Calculated properties

DFT (LDA) run on NiCuAl (Imma), under 3 GPa finished: DOS near E_F (about ±0.2 eV) = 0.478 states/eV per atom
PET-OMat-S (machine-learned potential) run on Ca8Cu (Fm-3m) finished: longitudinal sound velocity v_l (polycrystalline) = 4.051 km/s, polycrystalline shear wave velocity = 2.157 km/s, elastic-constant Debye temperature T_D = 211.1 K
PBEsol0 run on BeZn3TeS3 (Amm2) finished: strong-absorption onset (α = 10 μm⁻¹) = 4.720 eV, reflectivity R(λ = 589 nm) = 16.88 %, n at 589 nm = 2.395, k (589 nm) = 0.000, n at 193 nm = 3.327, k (193 nm) = 1.335
DFT (r2SCAN) run on La3Zn4Si2 (P-62m), at the lattice parameters of Sc3Zn4Si2 finished: average nearest-neighbour interatomic distance = 2.616 Å, avg. NN distance at the La site (15 neighbors) = 3.059 Å
PET-OMat-S (machine-learned potential) run on ZrTi2Si2 (P4/mbm), under uniaxial strain of -3% in the [001] direction finished: mean atomic volume = 16.1 Å3/atom
SevenNet-0 (machine-learned potential) run on Zr6O2N (P-31m) finished: incompressibility = 188 GPa
DFT (PBE) run on Y2MnB2C2 (Ibam) finished: mean atomic volume = 14.5 Å3/atom
DFT (r2SCAN) run on HfSn2 (Cmcm) finished: lattice parameter a = 4.127 Å, lattice parameter b = 15.67 Å, lattice parameter c = 4.202 Å, density = 10.16 g/cm³, average nearest-neighbour interatomic distance = 2.969 Å, shortest Hf–X distance (X in the first shell) = 3.001 Å